Simulation summary

Calculations on IrMn3Ag2 [Pm] (-3% biaxial strain in the (001) plane) with PBEsol+DMFT yield a largest long-lived d-shell local moment in the paramagnetic state of 3.670 Bohr magnetons and a largest equal-time local magnetic moment of any d shell of 3.800 Bohr magnetons.
Calculations on Rh2O3(II)-type Fe₂O₃ (-0.75% (100) biaxial strain) with PBEsol+DMFT yield a largest long-lived d-shell local moment in the paramagnetic state of 4.716 Bohr magnetons and a largest equal-time local magnetic moment of any d shell of 4.742 Bohr magnetons.
Calculations on Rb₂NbVS₄ [P6̄m2] with PBEsol+DMFT yield a largest long-lived d-shell local moment in the paramagnetic state of 0.265 Bohr magnetons and a largest equal-time local magnetic moment of any d shell of 1.909 Bohr magnetons.
With PBEsol+DMFT, we obtain for HfZrTi2C2N2 [C2/m] a largest long-lived d-shell local moment in the paramagnetic state of 0.192 Bohr magnetons, a largest equal-time local magnetic moment of any d shell of 1.474 Bohr magnetons and a mass enhancement factor of 1.155.
With PBEsol+DMFT, we obtain for MnNiGa2 [P4/mmm] a largest long-lived d-shell local moment in the paramagnetic state of 2.355 Bohr magnetons and a largest equal-time local magnetic moment of any d shell of 2.845 Bohr magnetons.
Calculations on Hf₂Ir₂Co₂GaAl [P4̄m2] (-1.6% (001) biaxial strain) with PBEsol+DMFT yield a largest long-lived d-shell local moment in the paramagnetic state of 0.670 Bohr magnetons, a largest equal-time local magnetic moment of any d shell of 1.504 Bohr magnetons and a mass enhancement factor of 2.128.
With PBEsol+DMFT, we obtain for Pd2VMo2Se10 [P-3m1] a largest long-lived d-shell local moment in the paramagnetic state of 1.169 Bohr magnetons, a largest equal-time local magnetic moment of any d shell of 2.114 Bohr magnetons and a mass enhancement factor of 1.662.
Calculations on ScHfCoZn [P4mm] with PBEsol+DMFT yield a largest long-lived d-shell local moment in the paramagnetic state of 0.387 Bohr magnetons, a largest equal-time local magnetic moment of any d shell of 1.466 Bohr magnetons and a mass enhancement factor of 1.325.
Calculations on Co₂AlSi₂ [P3̄m1] (-3% (0001) biaxial strain) with PBEsol+DMFT yield a largest long-lived d-shell local moment in the paramagnetic state of 0.037 Bohr magnetons, a largest equal-time local magnetic moment of any d shell of 1.269 Bohr magnetons and a mass enhancement factor of 1.162.
Calculations on PtPdPb4 [P4/mmm] with PBEsol+DMFT yield a largest long-lived d-shell local moment in the paramagnetic state of 0.000 Bohr magnetons, a largest equal-time local magnetic moment of any d shell of 0.679 Bohr magnetons and a mass enhancement factor of 1.003.
With PBEsol+DMFT, we obtain for C₁₄H₂₄N₂NiO₁₅P₄ [C2/c] a largest long-lived d-shell local moment in the paramagnetic state of 1.843 Bohr magnetons and a largest equal-time local magnetic moment of any d shell of 1.888 Bohr magnetons.
With PBEsol+DMFT, we obtain for gamma′-TiCo₃ a largest long-lived d-shell local moment in the paramagnetic state of 0.330 Bohr magnetons, a largest equal-time local magnetic moment of any d shell of 1.617 Bohr magnetons and a mass enhancement factor of 1.629.
Calculations on HfTi₃Si₂C₆ [P3m1] (uniaxial [112̄0] strain of +0.8%) with PBEsol+DMFT yield a largest long-lived d-shell local moment in the paramagnetic state of 0.028 Bohr magnetons and a largest equal-time local magnetic moment of any d shell of 1.468 Bohr magnetons.
Calculations on LiLa₂FeO₆ [R3̄] (under uniaxial strain of +1.5% in the [0001] direction, other dimensions fixed) with PBEsol+DMFT (remark: not the ground state) yield a largest long-lived d-shell local moment in the paramagnetic state of 2.830 Bohr magnetons and a largest equal-time local magnetic moment of any d shell of 3.097 Bohr magnetons.
With PBEsol+DMFT, we obtain for Ca3RhO6 [Fm-3m] a largest long-lived d-shell local moment in the paramagnetic state of 1.719 Bohr magnetons and a largest equal-time local magnetic moment of any d shell of 2.196 Bohr magnetons.
With PBEsol+DMFT, we obtain for CoPtAl₂ [P2₁] (uniaxial [100] strain of +0.75%) a largest long-lived d-shell local moment in the paramagnetic state of 0.415 Bohr magnetons, a largest equal-time local magnetic moment of any d shell of 1.386 Bohr magnetons and a mass enhancement factor of 1.555.
Calculations on Co2Se3 [P21/m] (+0.5% uniaxial strain along [001]) with PBEsol+DMFT yield a largest long-lived d-shell local moment in the paramagnetic state of 0.158 Bohr magnetons, a largest equal-time local magnetic moment of any d shell of 1.368 Bohr magnetons and a mass enhancement factor of 1.274.
With PBEsol+DMFT, we obtain for austenite (Fe) a largest long-lived d-shell local moment in the paramagnetic state of 1.604 Bohr magnetons, a largest equal-time local magnetic moment of any d shell of 2.338 Bohr magnetons and a mass enhancement factor of 3.918.
Calculations on Ta2TiSiC4 [P3m1] (P3m1 order with 30% unlike pairs) with PBEsol+DMFT yield a largest long-lived d-shell local moment in the paramagnetic state of 0.091 Bohr magnetons, a largest equal-time local magnetic moment of any d shell of 1.475 Bohr magnetons and a mass enhancement factor of 1.033.
With PBEsol+DMFT, we obtain for Rb3RhO4 [I4/mmm] (-2% uniaxial strain along [100]) (remark: doubtful: the differences between the cells may be largely numerical noise or rounding) a largest long-lived d-shell local moment in the paramagnetic state of 0.454 Bohr magnetons.
Calculations on Fe3Pt [P4/mmm] with PBEsol+DMFT yield a largest long-lived d-shell local moment in the paramagnetic state of 2.269 Bohr magnetons and a largest equal-time local magnetic moment of any d shell of 2.613 Bohr magnetons.
Calculations on A15 V3Ge [Pm-3n] with PBEsol+DMFT yield a largest long-lived d-shell local moment in the paramagnetic state of 0.328 Bohr magnetons, a largest equal-time local magnetic moment of any d shell of 1.890 Bohr magnetons and a mass enhancement factor of 1.333.
Calculations on Sr3MnN3 [P63/m] (-0.5% biaxial strain in the (0001) plane) with PBEsol+DMFT yield a largest long-lived d-shell local moment in the paramagnetic state of 1.773 Bohr magnetons, a largest equal-time local magnetic moment of any d shell of 2.324 Bohr magnetons and a mass enhancement factor of 3.202.
Calculations on Fe₃Co₃Pd₂ [Fmmm] with PBEsol+DMFT yield a largest long-lived d-shell local moment in the paramagnetic state of 2.394 Bohr magnetons and a largest equal-time local magnetic moment of any d shell of 2.686 Bohr magnetons.